amorphous indium-zinc oxide (5:1 In:Zn), O atom (bonded to 4 In; 3.48 Å from the defect) at interstitial H (charge -1; as a hydroxyl; nearest metals In at 2.6 Å, In at 2.8 Å, In at 2.8 Å, In at 2.8 Å and In at 2.8 Å); LAK on r²SCAN geometries (remark: such values missed their lab check; a learned potential made the glass; it may ionize in a larger cell; metals trap two of the electrons, and in HSE06 such forms are almost never as stable as charge +1; includes a lasting rearrangement of the glass; the sign means little, as η is near 1); oxygen-17 quadrupolar coupling C_Q: -1.75 MHz
a-InGaZnO (In:Ga:Zn = 5:1:3) with one O atom replaced by Cl, site average; HISS (remark: a learned potential made the glass; not checked against measurements; the sites that gave a value needn't be typical; some of the neutral vacancies are shallow in r2SCAN, and may ionise in a larger cell); Fermi level, counted upwards from the conduction band minimum, at which the ion takes two electrons and parts into a neutral O vacancy and a distant ion (charge +1): 0.28 eV
an adlayer of NH2 on Al-terminated D023-ZrAl3(110), 1.47 nm² cell; RPBE//rev-vdW-DF2 (remark: not checked against measurements; the surface itself rearranges; lies above a mixture of thinner and denser layers in rev-vdW-DF2); mean energy of formation per adsorbate from NH3(g) and H2(g) at 8.2 per nm²: -0.41 eV
Ga_As substitutional defect near the Al2O3/In0.5Ga0.5As(001) interface (cation-terminated In0.5Ga0.5As face), Al2O3 on the lower cation-terminated (001) side of In0.5Ga0.5As, interface 2, site 0.7 Å into the In0.5Ga0.5As with a coordination shell of 2 Ga and 2 In; TASK (remark: one site in one model; includes a wider rearrangement of the stack; not converged with the cell's size; its depth differs with its charge; the same calculation in HSE06 missed its lab check); trap energy ET − EV for the 0/-2 transition, with respect to the In0.5Ga0.5As valence band: 0.71 eV
Si–H bond cleavage by water, assisted by aqueous H3PO4, in Si(SiH3)F2-H (a cluster model of Si), 3 additional explicit water molecules, 1 M etchant, associative mechanism; LC-ωPBE-D3(BJ)/SMD//B3LYP-D4 (remark: this method missed its lab check); ΔG‡ at 25 °C (maximum rise in G from the reactants or any prior minimum): 69.3 kJ/mol; log10(k_Eyring/s⁻¹) per bond at 25 °C with 1 mol/L etchant: 0.6
Q³ α-cristobalite SiO2(101) surface (4.9 SiOH nm⁻²), band of the O-H stretch of weakly hydrogen-bonded OH bonded to Si (the higher in wavenumber of 2 such; 4 modes per cell) at the reacting site after the step O-MoOCl3* + H2O → O-MoOCl2(OH)* + HCl (earlier: MoOCl4 binds at O-H and loses Cl as HCl), lateral cell size 1.6 nm²; r²SCAN+rVV10 (remark: the product may have lower forms); mean internuclear distance r of the bonds taking part in the stretch: 0.967 Å; Cartesian spring constant between the bonded atoms along the internuclear axis: 47.9 eV/Å²; hydrogen-bonded H···O separation: 2.43 Å
the aqueous oxidation of the Si-Ge bond of Si(GeH3)(OH)2-GeH3 (a cluster model of SiGe) by H2O2, 1 further explicit water, etchant at 1 mol/L, multistep oxidation; LC-ωPBE-D3(BJ)/SMD//B3LYP-D4 (remark: this method missed its lab check; ωB97M-V's barriers for Ge and SiGe are far above those from measured etch rates); ΔG‡ at 25 °C (maximum rise in G from the reactants or any prior minimum): 116.5 kJ/mol; log10(k_Eyring/s⁻¹) per bond at 25 °C with 1 mol/L etchant: -7.6
a single Pt adatom at a close-packed step of Ir(100); transition-state theory on RPBE with r²SCAN+rVV10's prefactor (remark: the same calculation in r2SCAN+rVV10 missed its lab check on barriers); hop frequency per pathway on the terrace at 25 °C: 0.0016 s⁻¹; hop frequency per pathway on the terrace at 100 °C: 1.8 s⁻¹; hop frequency per pathway on the terrace at 250 °C: 5000 s⁻¹; hop frequency per pathway on the terrace at 400 °C: 410000 s⁻¹